Simulation summary

- wurtzite GaN in P63mc, B on Ga's site next to a vacancy of Ga, net spin 1 μB at charge -2 and 0 μB at charge -3: HISS (remark: such values missed their lab check) vertical emission energy if radiative (electron capture at charge -2) 0.49 eV, vertical photoionization energy (electron release from charge -3) 2.12 eV, vertical emission energy if radiative (hole capture at charge -3) 1.94 eV, vertical photoionization energy (hole release from charge -2) 3.57 eV
- interstitial O in amorphous In-Ga-Zn oxide (In:Ga:Zn = 2:3:1), charge 0, as a peroxide ion, with O bonded to Ga at 1.93 Å, Ga at 1.96 Å, and O bonded to Ga at 2.00 Å, Ga at 2.07 Å: DFT (r2SCAN) (remark: a learned potential made the glass) O-O bond length 1.474 Å, highest harmonic wavenumber of the defect's atoms, with the host held 864 cm-1, mean Bader charge of that O -0.72 e